Relaxed structures from a DFT study of these cases:
- an N dangling bond (backed by three Ga) with added F near the interface of SiO2 on the polar faces of Al0.25Ga0.75N
- an N dangling bond (backed by three Ga) near the interface of SiO2 on the polar faces of Al0.25Ga0.75N

They can include metastable forms and reference structures, such as a clean host or a free molecule. Learned potentials proposed many of the starting structures, and made any amorphous part.

A periodic cell (Al20FGa59H5N75O73Si33, charge -2), relaxed in HSE06:
266
Lattice="11.4786 0 0 -0.4415 11.4701 0 0.8757 -0.6175 24.9292" pbc="T T T"
N 8.489 7.193 0.5
N 2.275 8.845 0.483
N 4.612 11.031 0.607
N 9.371 4.163 0.696
N 6.205 4.906 0.718
N 3.27 5.73 0.698
N 0.159 6.437 0.704
N 5.419 7.932 0.705
N 7.763 10.323 0.848
N 1.823 0.385 0.924
N 7.217 1.892 0.86
N 0.965 3.366 0.879
N 10.733 9.558 0.858
N 10.348 1.133 0.956
Ga 7.986 5.41 1.232
Ga 1.935 7.009 1.244
Ga 10.29 7.701 1.225
Ga 4.078 9.276 1.224
Ga 3.725 0.832 1.303
Ga 2.793 3.934 1.281
Ga 11.134 4.696 1.335
Ga 7.193 8.511 1.304
Al 1.026 10.047 1.317
Ga 6.764 0.086 1.354
Ga 8.984 2.397 1.408
Ga 5.872 3.161 1.437
Al 4.968 6.165 1.352
Al 9.465 10.851 1.434
Al 0.566 1.646 1.503
N 4.107 2.628 1.469
N 8.007 5.458 3.23
N 10.247 7.71 3.213
N 4.083 9.189 3.233
N 1.055 9.954 3.231
N 6.746 0.076 3.308
N 3.673 0.725 3.339
N 11.118 4.692 3.289
N 4.977 6.204 3.271
N 1.938 7.017 3.257
N 7.134 8.478 3.258
N 9.414 10.783 3.313
N 0.596 1.629 3.361
N 8.956 2.396 3.354
N 5.967 3.221 3.413
N 2.71 4.046 3.359
Ga 4.083 2.647 3.598
Ga 0.146 6.471 3.85
Al 5.395 7.96 3.846
Ga 1.915 0.298 3.887
Ga 10.293 1.117 3.916
Ga 1.004 3.449 3.923
Ga 9.35 4.209 3.903
Al 6.295 4.967 3.899
Al 3.22 5.736 3.88
Ga 8.485 7.214 3.87
Al 2.356 8.742 3.874
Ga 10.745 9.482 3.851
Ga 7.626 10.265 3.896
Ga 4.548 10.98 3.919
Ga 7.181 1.873 3.952
N 1.889 0.321 5.848
N 4.082 2.636 5.789
N 6.293 4.972 5.81
N 3.204 5.755 5.809
N 0.154 6.441 5.845
N 8.485 7.232 5.834
N 5.385 8.01 5.77
N 2.37 8.724 5.816
N 10.731 9.496 5.81
N 10.272 1.102 5.857
N 7.16 1.821 5.9
N 0.951 3.437 5.873
N 9.402 4.208 5.863
N 7.586 10.292 5.862
N 4.573 10.982 5.898
Ga 3.678 0.859 6.393
Ga 0.571 1.623 6.426
Ga 8.937 2.393 6.427
Ga 5.831 3.168 6.407
Ga 2.771 3.926 6.369
Al 11.147 4.685 6.425
Al 1.897 6.963 6.401
Ga 10.263 7.719 6.421
Al 4.112 9.235 6.426
Ga 1.018 10.01 6.423
Ga 9.386 10.773 6.41
Al 6.732 0.075 6.456
Ga 8.038 5.449 6.492
Ga 4.976 6.232 6.474
Ga 7.139 8.492 6.467
N 11.141 4.658 8.32
N 1.893 6.945 8.323
N 4.142 9.203 8.349
N 6.723 0.094 8.359
N 3.635 0.872 8.405
N 0.592 1.578 8.38
N 8.935 2.381 8.356
N 5.826 3.216 8.409
N 2.779 3.903 8.352
N 10.223 7.741 8.375
N 7.095 8.465 8.444
N 1.013 10.062 8.409
N 9.38 10.763 8.353
N 7.996 5.428 8.456
N 5.026 6.229 8.487
Al 1.898 0.363 8.929
Ga 10.259 1.096 8.925
Al 4.086 2.668 8.895
Ga 0.075 6.45 8.902
Ga 2.352 8.741 8.88
Ga 7.162 1.902 8.981
Ga 1.004 3.387 8.982
Ga 9.376 4.155 8.992
Ga 3.246 5.658 8.997
Ga 10.693 9.511 8.989
Ga 7.606 10.268 8.968
Ga 4.527 11.016 8.962
Al 6.282 4.93 9.108
Ga 8.465 7.217 9.078
Al 5.389 7.985 9.13
N 10.25 1.106 10.836
N 4.055 2.691 10.763
N 11.593 6.482 10.83
N 2.31 8.691 10.846
N 1.9 0.365 10.891
N 7.222 1.896 10.936
N 0.963 3.303 10.941
N 9.4 4.096 10.912
N 7.631 10.28 10.89
N 3.17 5.708 11.004
N 8.489 7.221 11.026
N 10.714 9.55 10.989
N 4.486 10.989 10.971
N 6.284 4.914 11.087
Al 1.837 6.94 11.134
N 5.313 8.056 11.118
Ga 3.703 0.927 11.278
Ga 1.037 10.03 11.296
Ga 6.736 0.108 11.494
Al 0.496 1.541 11.484
Al 8.981 2.357 11.514
Ga 11.168 4.664 11.484
Ga 9.363 10.83 11.484
Ga 5.799 3.065 11.574
Ga 2.716 3.869 11.632
Ga 8.131 5.39 11.66
Ga 10.279 7.716 11.698
Ga 7.18 8.529 11.659
Al 3.922 9.299 11.679
Ga 4.946 6.203 11.783
O 11.704 0.971 13.11
O 5.217 2.111 13.084
O 9.297 2.143 13.211
H 2.777 3.749 13.158
O 11.393 5.15 13.218
H 10.514 7.861 13.211
O 2.958 9.529 13.192
O 6.897 -0.119 13.262
O 8.718 5.272 13.375
O 7.536 8.91 13.424
O 4.982 6.108 13.621
O 9.073 11.055 13.661
Si 10.296 1.093 13.898
Si 7.501 10.404 14.002
Si 10.112 5.241 14.175
Si 5.317 2.316 14.681
Si 3.139 9.236 14.793
O 6.451 3.483 14.885
Si 4.245 6.308 15.04
O 3.401 7.674 14.985
O 4.439 10.095 15.137
O 3.822 2.67 15.203
O 10.246 4.001 15.205
O 10.143 6.544 15.176
O 3.099 5.17 15.258
O 10.666 1.457 15.429
O 7.013 10.496 15.549
O 5.767 1.064 15.588
O 1.242 3.193 15.678
O 1.891 9.553 15.795
Si 2.774 3.705 15.856
Si 11.147 2.93 15.974
O 7.867 5.543 15.983
Si 5.497 10.977 15.951
Si 7.237 4.037 16.179
Si 9.039 6.652 16.334
O 5.22 6.416 16.368
O 8.7 8.242 16.567
O 10.946 9.678 16.699
O 8.273 2.951 16.777
Si 1.013 9.405 17.162
O 6.103 4.178 17.33
O 3.042 3.772 17.427
Si 9.507 9.383 17.409
O 5.125 10.694 17.484
O 10.749 3.018 17.553
O 8.61 10.706 17.719
Si 5.718 5.688 17.756
O 9.589 6.18 17.781
O 1.111 7.954 17.929
Si 9.214 2.929 18.106
O 1.514 10.556 18.208
O 7.04 6.247 18.563
Si 3.203 4.602 18.785
O 4.48 5.606 18.773
O 9.051 1.564 18.927
O 9.921 8.888 18.893
O 1.912 5.561 18.952
Si 8.563 5.759 18.967
Si 5.5 -0.393 19.053
Si 8.566 0.039 19.07
O 8.743 4.147 19.079
O 4.581 0.927 19.252
Si 1.463 7.079 19.282
O 7.009 0.022 19.381
Si 1.765 -0.366 19.738
O 2.149 1.186 19.948
O 3.441 3.437 19.858
O 4.558 9.752 19.864
O 2.705 7.839 19.967
O 11.27 10.863 20.138
Si 3.618 1.867 20.181
Si 10.056 9.82 20.223
O 9.034 6.482 20.318
O 11.685 6.872 20.305
O 8.767 10.763 20.352
Si 3.341 9.11 20.743
O 2.215 10.268 20.779
Si 10.302 7.112 21.11
O 10.199 8.708 21.354
O 4.242 1.893 21.652
O 5.747 -0.162 22.197
O 3.64 8.625 22.255
O 10.151 6.467 22.608
Si 5.197 1.238 22.773
O 5.551 4.532 22.91
O 2.771 5.027 23.023
O 6.159 8.628 23.175
O 11.504 4.288 23.329
O 1.453 7.42 23.32
O 10.229 1.942 23.382
O 8.795 4.128 23.383
O 7.432 6.314 23.418
O 1.566 0.866 23.521
O 6.412 2.043 23.453
O 8.795 8.364 23.543
O 8.183 -0.564 23.572
Si 2.705 8.369 23.588
Ga 5.994 10.361 23.556
O 10.325 10.392 23.643
Ga 6.994 3.811 23.679
Si 4.207 4.927 23.732
Ga 1.213 5.62 23.658
O 4.633 6.62 23.651
Si 8.974 6.78 23.694
O 2.065 9.88 23.674
Si 10.212 3.485 23.81
Si 6.11 7.213 23.847
O 4.153 0.631 23.921
Ga 11.297 0.621 23.913
Si 8.858 9.879 24.012
Si 2.716 -0.06 24.108
F 3.915 3.221 24.117
H 8.059 1.245 24.766
H 1.867 2.692 24.788
H 11.582 9.026 24.766

A periodic cell (Al20FGa59H5N75O73Si33, charge +2), relaxed in HSE06:
266
Lattice="11.4786 0 0 -0.4415 11.4701 0 0.8757 -0.6175 24.9292" pbc="T T T"
N 8.499 7.167 0.492
N 2.306 8.828 0.466
N 4.646 11.037 0.581
N 9.399 4.149 0.689
N 6.224 4.884 0.719
N 3.305 5.71 0.73
N 0.174 6.431 0.722
N 5.434 7.927 0.692
N 1.877 0.389 0.865
N 10.384 1.129 0.935
N 7.22 1.893 0.852
N 1.026 3.398 0.889
N 10.753 9.545 0.861
N 7.799 10.315 0.858
N 4.041 2.704 1.027
Ga 8.016 5.395 1.227
Ga 10.297 7.696 1.231
Ga 4.104 9.286 1.212
Ga 6.8 0.072 1.335
Ga 3.738 0.79 1.256
Ga 1.933 7.033 1.267
Ga 7.228 8.507 1.3
Al 1.049 10.045 1.278
Ga 9.012 2.382 1.392
Ga 5.906 3.165 1.442
Ga 11.136 4.695 1.351
Al 5.022 6.169 1.371
Al 9.498 10.85 1.438
Al 0.604 1.647 1.456
Ga 2.712 4.052 1.532
N 8.027 5.445 3.234
N 10.276 7.714 3.224
N 4.108 9.227 3.223
N 1.102 9.981 3.208
N 6.778 0.086 3.295
N 3.732 0.863 3.254
N 0.629 1.644 3.326
N 8.97 2.402 3.344
N 11.162 4.692 3.304
N 5.004 6.219 3.28
N 1.972 7.014 3.27
N 7.165 8.482 3.258
N 9.45 10.793 3.318
N 5.892 3.197 3.37
N 2.788 4.019 3.44
Al 5.427 7.99 3.849
Ga 1.956 0.33 3.854
Ga 10.324 1.123 3.914
Ga 7.202 1.872 3.94
Ga 4.116 2.654 3.935
Ga 9.38 4.206 3.909
Al 6.311 4.967 3.893
Al 3.266 5.77 3.931
Ga 0.166 6.481 3.873
Ga 8.512 7.215 3.88
Al 2.387 8.761 3.874
Ga 10.784 9.496 3.853
Ga 7.662 10.274 3.896
Ga 4.576 11.025 3.893
Ga 1.008 3.431 3.962
N 1.941 0.343 5.814
N 6.32 4.965 5.8
N 3.237 5.765 5.834
N 5.417 8.027 5.77
N 2.405 8.742 5.816
N 10.773 9.51 5.822
N 10.319 1.113 5.862
N 7.189 1.842 5.889
N 4.114 2.646 5.881
N 0.989 3.439 5.895
N 9.437 4.21 5.87
N 0.186 6.453 5.875
N 8.523 7.243 5.855
N 7.624 10.312 5.869
N 4.598 11.012 5.873
Ga 8.977 2.393 6.436
Ga 2.781 3.957 6.433
Al 11.176 4.688 6.436
Al 1.935 6.99 6.413
Ga 10.299 7.743 6.441
Al 4.148 9.259 6.426
Ga 1.061 10.038 6.424
Ga 9.427 10.786 6.422
Al 6.764 0.091 6.459
Ga 3.7 0.839 6.46
Ga 0.616 1.616 6.459
Ga 5.894 3.182 6.466
Ga 8.072 5.452 6.482
Ga 5.02 6.25 6.478
Ga 7.17 8.514 6.464
N 11.181 4.657 8.335
N 1.944 6.967 8.337
N 6.765 0.108 8.369
N 3.671 0.88 8.427
N 0.648 1.573 8.418
N 8.978 2.383 8.371
N 5.864 3.222 8.432
N 2.81 3.914 8.381
N 10.273 7.77 8.447
N 7.127 8.489 8.448
N 4.185 9.235 8.352
N 1.067 10.099 8.415
N 9.438 10.773 8.383
N 8.027 5.431 8.455
N 5.071 6.249 8.485
Al 4.116 2.67 8.919
Ga 0.145 6.442 8.857
Ga 2.395 8.78 8.888
Al 1.959 0.372 9.033
Ga 10.31 1.107 8.96
Ga 7.206 1.909 9.001
Ga 1.041 3.382 9.014
Ga 9.41 4.16 8.991
Ga 3.299 5.669 8.998
Ga 8.463 7.225 9.028
Ga 10.787 9.57 9.006
Ga 7.655 10.287 8.981
Ga 4.565 11.045 8.999
Al 6.308 4.941 9.109
Al 5.42 8.009 9.129
N 4.082 2.721 10.764
N 0.186 6.485 10.833
N 2.374 8.704 10.831
N 10.305 1.105 10.876
N 9.436 4.116 10.92
N 7.7 10.287 10.907
N 1.984 0.381 10.993
N 7.262 1.915 10.963
N 0.99 3.317 10.98
N 3.218 5.716 10.991
N 8.507 7.224 11.032
N 4.534 11.023 10.999
N 6.303 4.926 11.082
Al 1.922 6.966 11.089
N 5.355 8.078 11.143
N 10.832 9.553 11.164
Ga 10.306 7.729 11.256
Ga 6.791 0.115 11.497
Ga 3.799 0.993 11.47
Al 0.553 1.538 11.547
Al 9.027 2.366 11.528
Ga 11.204 4.667 11.481
Ga 5.815 3.07 11.559
Ga 2.761 3.892 11.635
Ga 8.126 5.372 11.623
Al 3.959 9.338 11.636
Ga 1.218 10.053 11.595
Ga 9.415 10.841 11.556
Ga 7.204 8.566 11.687
Ga 4.971 6.215 11.793
O 5.075 1.998 13.023
O 2.667 9.73 13.101
O 11.725 0.971 13.174
O 9.365 2.222 13.229
H 2.789 3.811 13.163
O 11.284 5.305 13.209
O 6.926 -0.097 13.265
O 8.602 5.247 13.382
O 7.626 8.934 13.443
O 4.98 6.066 13.624
O 9.075 11.103 13.723
Si 10.31 1.132 13.941
Si 7.503 10.427 14.037
Si 9.995 5.154 14.115
Si 5.197 2.273 14.632
O 3.259 7.698 14.637
Si 3.001 9.281 14.683
O 6.372 3.418 14.777
O 4.38 10.053 14.912
Si 4.137 6.365 14.963
O 3.731 2.723 15.145
O 9.973 6.634 15.111
O 2.997 5.235 15.243
O 10.211 4.098 15.271
H 10.816 7.062 15.313
O 5.618 1.02 15.54
O 10.625 1.522 15.474
O 6.909 10.475 15.55
O 1.168 3.269 15.705
Si 2.713 3.758 15.846
O 7.738 5.599 15.826
O 1.862 9.533 15.804
Si 5.362 10.924 15.861
Si 11.094 2.979 16.04
Si 7.099 4.066 16.069
O 5.045 6.582 16.331
Si 8.78 6.707 16.364
O 8.589 8.298 16.537
O 10.914 9.543 16.599
O 8.166 3.057 16.723
O 5.937 4.289 17.16
Si 0.972 9.372 17.171
O 4.861 10.595 17.347
O 3.009 3.801 17.406
Si 9.478 9.417 17.368
O 10.628 3.085 17.588
O 8.658 10.784 17.611
Si 5.576 5.782 17.673
O 9.456 6.173 17.71
O 1.091 7.905 17.896
Si 9.071 2.982 18.083
O 1.387 10.533 18.223
O 6.949 6.312 18.428
Si 3.152 4.601 18.785
O 4.404 5.643 18.753
O 9.888 8.932 18.848
Si 5.379 -0.456 18.915
O 8.871 1.605 18.863
Si 8.431 5.787 18.939
Si 8.485 0.051 18.954
O 1.844 5.532 18.99
O 6.919 -0.093 19.117
O 8.578 4.183 19.065
O 4.521 0.899 19.163
Si 1.398 7.057 19.289
Si 1.684 -0.364 19.758
O 3.428 3.423 19.835
O 4.457 9.721 19.78
O 2.109 1.181 19.937
O 2.614 7.818 20.012
Si 3.594 1.842 20.123
Si 9.963 9.856 20.198
O 11.193 10.886 20.187
O 8.916 6.528 20.265
O 11.574 6.892 20.253
O 8.666 10.794 20.256
Si 3.279 9.111 20.721
O 2.151 10.267 20.786
Si 10.2 7.133 21.065
O 10.058 8.725 21.319
O 4.279 1.845 21.578
O 5.904 -0.237 22.012
O 3.646 8.686 22.245
Si 5.288 1.119 22.597
O 10.096 6.456 22.552
O 5.454 4.36 23.097
O 6.166 8.622 23.146
O 1.612 7.253 23.235
O 6.504 1.94 23.289
O 11.494 4.28 23.294
O 10.244 1.913 23.387
O 8.8 4.102 23.39
O 2.802 4.654 23.355
O 7.413 6.271 23.401
O 1.61 0.852 23.507
Ga 6.046 10.361 23.479
O 8.226 -0.571 23.596
O 4.644 6.652 23.597
Si 2.724 8.341 23.561
O 8.767 8.333 23.579
O 10.363 10.352 23.643
O 4.229 0.386 23.706
Ga 7.026 3.704 23.662
Ga 1.244 5.527 23.694
Si 8.964 6.746 23.68
O 1.96 9.79 23.705
Si 10.226 3.458 23.796
Si 4.25 5.071 23.83
Si 6.152 7.231 23.841
Ga 11.33 0.592 23.877
Si 2.743 -0.132 24.026
Si 8.892 9.856 24.018
F 4.539 2.552 24.638
H 8.07 1.236 24.756
H 1.983 2.784 24.797
H 11.58 9.034 24.771
